* SrAc2O4 (I-42d): r²SCAN static εr 30.4
* CaMgSn2S4 (#166): r2SCAN+rVV10 static εr 64.7
* CrNbO4 (P-1): HSEsol static εr 27.6; vs observed: CrNbO4 (P42/mnm): static permittivity 22 (ceramic, at 4 GHz)
* BaCo(SO4)2 (#12): r2SCAN+U, with HSE06's ε∞ static εr 8.8
* monoclinic HfO2 (P21/c): PBE0 static εr 16.8; vs observed: static permittivity 18 (monoclinic, 298 K, approximate)
* Sm2Zr3O9 (#2): r²SCAN static εr 32.6
* Zr3TiNb4O12N4 (#1): HSE06 static εr 33.7
* SrAc2Si2O8 (R-3m): r2SCAN+rVV10 static εr 26.1
* CsSmSiS4 (#19): HSEsol static εr 8.9
* wurtzite BeTe: r²SCAN static εr 8.0
* Li2Ti3Pd2AuAl3 (#44): B3LYP static εr 31.1
* LaWB4 (Pbam): r²SCAN static εr 33.6
* BiAsO4 (#11): r2SCAN+rVV10 static εr 21.9
* Si8H3Br3 (#173): r²SCAN static εr 6.6
* VWSe2S2 (#187): r2SCAN+U+rVV10, with HSE06's ε∞ static εr 13.2
* RbGdHf2O6 (Cmc21): r2SCAN, with HSE06's ε∞ static εr 20.6
* TiO2 (#60): HSE06 static εr 272.4; vs observed: TiO2 (rutile, P42/mnm): static permittivity 100 (static)
* Sr2BeSi2O7 (#113): r²SCAN static εr 7.5
* CaMgCd2O4 (Pmn21): r²SCAN static εr 8.0
* MgAl2Ti3O10 (#2): r²SCAN static εr 27.7
* BaRu2O6 (#162): r2SCAN, with HSE06's ε∞ static εr 18.1
* Sr2TiTa2MoO12 (#143): HSE06 static εr 19.3
* CaMgMn2O4 (R-3m): r2SCAN, with HSE06's ε∞ static εr 18.8
* Hg3BeS4 (I-42m): r²SCAN static εr 19.3